ωB97M-V//ωB97X-D3(BJ) predicts that the gas-phase ion-pair formation e⁻ + NbF5(NMe3) → NbF4(NMe3)⁺ + F⁻ + e⁻ (remark: not checked against measurements) has a thermochemical threshold energy at 0 K of 8.90 eV. PBE0-D3(BJ)//ωB97X-D3(BJ) gives the gas-phase dissociative ionization e⁻ + W(NMe2) → W + NMe2⁺ (rearranged) + 2 e⁻ (remark: not checked against measurements; includes a large, rough spin-orbit shift; a ground state's spin is unsure) a thermochemical threshold energy at 0 K of 9.02 eV. r2SCAN-D4//ωB97X-D3(BJ) predicts that the gas-phase dissociative electron attachment e⁻ + CoCp(CO)(CNMe) → CoCp(CO) + CNMe⁻ (as loosely held pieces) (CNMe: methyl isocyanide) (remark: not checked against measurements; the double hybrid and the other functionals disagree) has a thermochemical threshold energy at 0 K of 1.98 eV. ωB97M-V//ωB97X-D3(BJ) predicts that the gas-phase dissociative ionization e⁻ + BMe2(NiPr2) → BMe(NiPr2)⁺ + CH3 + 2 e⁻ (remark: not checked against measurements) has a thermochemical threshold energy at 0 K of 9.37 eV. CCSD(T)//ωB97X-D3(BJ) predicts that the gas-phase dissociative ionization e⁻ + CoCp(OH2) → Co(OH2)⁺ + Cp + 2 e⁻ (remark: not checked against measurements; some of this molecule's thresholds have a large triples correction) has a thermochemical threshold energy at 0 K of 10.04 eV. CCSD(T)//ωB97X-D3(BJ) predicts that the gas-phase dissociative electron attachment e⁻ + BMe2(Me-amd) → BMe2 + Me-amd⁻ (Me-amd: N,N'-dimethylacetamidinato) (remark: not checked against measurements) has a thermochemical threshold energy at 0 K of 3.41 eV. PBE0-D3(BJ)//ωB97X-D3(BJ) gives the gas-phase dissociative ionization e⁻ + ScCl2(NiPr2) → ScCl(NiPr2)⁺ (rearranged) + Cl + 2 e⁻ (remark: not checked against measurements) a thermochemical threshold energy at 0 K of 10.89 eV. CCSD(T)//ωB97X-D3(BJ) gives the gas-phase dissociative electron attachment e⁻ + Se(tBu)2 → Se(tBu)⁻ + tBu (remark: not checked against measurements) a thermochemical threshold energy at 0 K of 0.51 eV. CCSD(T)//ωB97X-D3(BJ) predicts that the gas-phase dissociative ionization e⁻ + InMe2(SiMe3) → InMe(SiMe3) + CH3⁺ + 2 e⁻ (remark: not checked against measurements) has a thermochemical threshold energy at 0 K of 12.48 eV. ωB97M-V//ωB97X-D3(BJ) gives the gas-phase dissociative electron attachment e⁻ + SbH(NEtMe)2 → Sb(NEtMe)2 + H⁻ (remark: not checked against measurements) a thermochemical threshold energy at 0 K of 1.95 eV. CCSD(T)//ωB97X-D3(BJ) gives the gas-phase dissociative electron attachment e⁻ + SeMe(NiPr2) → SeMe⁻ + NiPr2 (remark: not checked against measurements) a thermochemical threshold energy at 0 K of 0.29 eV. ωB97M-V//ωB97X-D3(BJ) predicts that the gas-phase ion-pair formation e⁻ + MgCp(SiMe3) → Mg(SiMe3)⁺ + Cp⁻ + e⁻ (remark: not checked against measurements) has a thermochemical threshold energy at 0 K of 7.52 eV. B2GP-PLYP-D3(BJ)//ωB97X-D3(BJ) gives the gas-phase dissociative ionization e⁻ + Co(CO)(NO)(thf) → Co(CO)(thf) + NO⁺ + 2 e⁻ (thf: tetrahydrofuran) (remark: not checked against measurements; spin-contaminated; an electronic state is unsure) a thermochemical threshold energy at 0 K of 10.87 eV. r2SCAN-D4//ωB97X-D3(BJ) gives the gas-phase dissociative electron attachment e⁻ + S(NMe2)2 → S(NMe2)⁻ + NMe2 (remark: not checked against measurements) a thermochemical threshold energy at 0 K of 0.73 eV. PBE0-D3(BJ)//ωB97X-D3(BJ) gives the gas-phase ion-pair formation e⁻ + Ti(C5Me5)H3 → TiH3⁻ + C5Me5⁺ + e⁻ (remark: not checked against measurements) a thermochemical threshold energy at 0 K of 9.35 eV.